Simulation summary

Within HSE, InGa5Sb6 in P3m1 is found to have a theoretical smallest direct gap of 0.409 eV and a hole mass (harmonic mean over directions) of 0.092 m_e. Within DD-PBE0+SOC, HSbS2 in C2/m (+0.8% biaxial strain in the (010) plane) is found to have a theoretical smallest direct gap of 2.218 eV.